Calculated properties

* platinum silicide (PtSi) (Pnma), free-standing 1.79 nm thick (001) film, 24 atomic layers, both faces Si-terminated and cut 0.66 Å above the next Pt layer, 300 K, current along [100]: PBEsol + non-self-consistent spin-orbit coupling on rescaled r²SCAN geometries (remark: not checked against measurements) ballistic electrical conductance per unit width with a rigid -0.2 eV shift of the Fermi level 7.77 G₀/nm, ballistic electrical conductance per unit width with a rigid -0.1 eV shift of the Fermi level 8.09 G₀/nm, ballistic electrical conductance per unit width with a rigid +0.1 eV shift of the Fermi level 8.08 G₀/nm, ballistic electrical conductance per unit width with a rigid +0.2 eV shift of the Fermi level 8.73 G₀/nm
* 4H-SiC (P63mc), S on C's site, 4H polytype, charge +2, C3v symmetry: PBEsol at r²SCAN's lattice average distance between the defect S atom and 4 neighboring Si atoms 2.183 Å
* reaction of Rh(C5H7O2)(cod) with BCl$_3$ in the gas phase to give Rh(cod)Cl and BCl$_2$OC(CH$_3$)(CHC(CH$_3$)(O)), acac: acetylacetonate, cod: 1,5-cyclooctadiene: PW6B95-D3(BJ)//ωB97X-D3(BJ) (remark: not checked against measurements) reaction enthalpy ΔH$_r$ (298 K) -48.7 kJ/mol
* solid CuCl (F-43m), etch reaction CuCl(s) + 2 PMe3(g) → CuCl(PMe3)2(g): r²SCAN+rVV10 overall energy of reaction per atom etched -0.94 eV
* amorphous-phase Al$_3$O$_3$N, reaction Al-N + H2 → Al-H + H-N of one molecule with one Al-N bond, at one 1.93 Å bond picked for a low product, with the attacked Al bonded to 2 O and 2 N, and the leaving N to 4 Al at angles of 100°, 107° and 107° to the bond: transition-state theory on r²SCAN+rVV10 (remark: not checked against measurements; a learned potential made the glass; other bonds change too; no tunnelling or back reaction) decadic logarithm of the kinetic prefactor in s⁻¹ with the zero-point vibrational term at 25 °C 14.0, decadic logarithm of the kinetic prefactor in s⁻¹ with the zero-point vibrational term at 400 °C 13.5, decadic logarithm of the kinetic prefactor in s⁻¹ with the zero-point vibrational term at 900 °C 13.3
* the aqueous equilibrium [TiO(H2O)5]²⁺ + C3H6O3 ⇌ [Ti(C3H5O3)(OH)(H2O)3]²⁺ + 2 H2O, ligand, in any protonation state: L-lactate: ωB97M-V/SMD//B3LYP-D4 with 12 explicit outer waters plus a DLPNO-CCSD(T) correction found without them (remark: not checked against measurements, and ωB97M-V/SMD's mean absolute error on binding constants is 2.5 log units) log_10 K (25 °C) -3.6
* rhombohedral LaAlO3 (R-3c), P on La's site: DD-RSH-CAM (remark: r2SCAN misplaces the host's 4f levels; the host's gap may be too wide) (+2/0) CTL above the VBM 3.22 eV, (+2/0) CTL below the CBM 3.20 eV
* bilayer of a-SiO$_2$ on top of a-InGaZnO$_4$, Zn atom (bonded to 4 O at 1.92 to 2.21 Å; 2.6 Å from the defect's centre; 6.2 Å into the amorphous InGaZnO4 from the interface) at an O vacancy with added F (charge +1; 6.4 Å into the amorphous InGaZnO4 from the interface) in a stack: r²SCAN ΔSCF on HSE06 geometries (remark: atoms' shifts narrowly missed their lab check; one small model of the interface) core-level shift (CLS) of Zn 2p from its mean binding energy inside the pristine (defect-free) amorphous InGaZnO$_4$ 0.17 eV
* single rhodium solute atom on a substitutional site 4.2 Å below the (0001) surface of ruthenium: rev-vdW-DF2 height h of Rh above the top atoms of the bare surface -4.20 Å, Rh off-centering distance 0.01 Å, nearest-neighbor Rh–Ru distance 2.66 Å, net charge on rhodium (Bader partitioning) -0.21 e, max. host atom displacement 0.02 Å
* θ-aluminium oxide (C2/m), ($\mathrm{V_{O}}$–$\mathrm{H_{i}}$) defect complex, charge 0, spin 1/2, on the O site with 3 Al at a mean 1.79 Å, about Cs symmetry, nucleus: O with 4 Al at 1.80 to 2.01 Å, 3.43 Å from the atom with the most spin, mean of 2 alike: HSE06 hybrid DFT (remark: this charge is never the stable one) smallest-magnitude principal value of the ¹⁷O hyperfine tensor -10.6 MHz, principal component of A(¹⁷O) with the second-largest magnitude -10.7 MHz, principal component of A(¹⁷O) with the largest absolute value -16.7 MHz, A$_{iso}$^core(¹⁷O) 1.33 MHz
* the reaction CH3CH2OH* → CH2CH2OH* + H* on Mo(110) precovered with 8.9 Cl per nm², 1.12 nm² cell: RPBE//rev-vdW-DF2 (remark: the layer rearranges into a higher form than its reference, and a lower one may exist; the reactant is unbound in this method, so this means little) activation energy from the adsorbed reactant 2.64 eV
* niobium metal (Nb) (Im$\bar{3}$m), free-standing 1.17 nm thick (110) film, 5 atomic layers, with 6.4 O atoms/nm² adsorbed in an ordered layer on the top face: r2SCAN meta-GGA (remark: this method missed its lab check on elements' work functions) electron work function W, mean of the top and bottom sides 4.68 eV
* free-standing HfO$_2$ slab (parent phase: polar orthorhombic Pca21, orientation: (100), cation layers: 6), polar axis c, 1×2 cell, bare, doped with 1 Mg for Hf and 1 O vacancy per 51 Å² cell, dopants in the outermost cation layer: one-shot HSE06 on r²SCAN+rVV10 orbitals and geometries (remark: not checked against measurements; the doped film is only metastable) Mg dopant solution energy vs. rock-salt MgO taken in and monoclinic HfO$_2$ expelled 0.190 eV per Mg
* m-hafnium dioxide, ($\mathrm{N_{O}}$–$\mathrm{Ta_{Hf}}$) defect complex, in its lowest form at each charge: HSE06 hybrid DFT (remark: the pair may not be bound; the supercell may bias an open shell's anisotropy; not checked against measurements) formation energy change ΔE$_{form}$ at the VBM for defect charge +3 and a -1.5% hydrostatic change in cell volume 3 meV, formation energy change ΔE$_{form}$ at the VBM for defect charge +3 and a +1.5% hydrostatic change in cell volume -31 meV, strain-induced shift in formation energy under -2% in-plane biaxial strain on (001), q = +3, E$_F$ = E$_{VBM}$ -249 meV, strain-induced shift in formation energy under +2% in-plane biaxial strain on (001), q = +3, E$_F$ = E$_{VBM}$ 10 meV, formation energy change ΔE$_{form}$ at the VBM for defect charge +3 (uniaxial stress ∥ [100], -1% strain) -50 meV, formation energy change ΔE$_{form}$ at the VBM for defect charge +3 (uniaxial stress ∥ [100], +1% strain) 46 meV
* CO/RuAl(110) with mixed Al/Ru termination: r²SCAN+rVV10//rev-vdW-DF2 (remark: the same calculation in rev-vdW-DF2 missed its lab check on binding energies; the slab's lower magnetic state isn't used) free energy of adsorption with harmonic vibrational contributions at 200 °C and 10 Pa -1.28 eV, free energy of adsorption with harmonic vibrational contributions at 300 °C and 10 Pa -1.05 eV, free energy of adsorption with harmonic vibrational contributions at 400 °C and 10 Pa -0.83 eV
* clean wurtzite ZnO(10$\bar{1}$0), surface Zn atom (bonded to 3 O, and to F of the adsorbate; 0.2 Å above the adsorbate-free surface's top heavy atom; one of 2 alike) beside reacted ClF3 (split into ClF2 (on O and Zn) and F (on Zn)), coverage 0.75 per nm²: r²SCAN+rVV10 (remark: other products may be lower) smallest bond length d(Zn–O) 1.98 Å, maximum Zn–O bond length 2.24 Å, zinc–fluorine bond distance to the adsorbate 1.95 Å